First-principles data

SnMg$_{2}$O$_{4}$ (Pbam, no. 55) | HSE06+BSE | n at 589 nm including e–h interaction 1.894
FeCa$_{2}$O$_{3}$ (Immm, no. 71) | rev-vdW-DF2+U (remark: not the ground state) | net magnetization 0.00 μB per atom
NaCl-type ScS, +3.6% strain applied along the [110] axis | r²SCAN-L | electronic DOS in a window of about ±0.2 eV centered on the Fermi energy 0.543 states/eV per atom | average Fermi velocity 6.865 10⁵ m/s | strain energy 8.259 meV atom⁻¹ | uniaxial stress σ (positive in tension) 4.141 GPa
NbMo (Cmmm) | PET-OMAD-S (machine-learned potential) | volume 16.3 Å³ per atom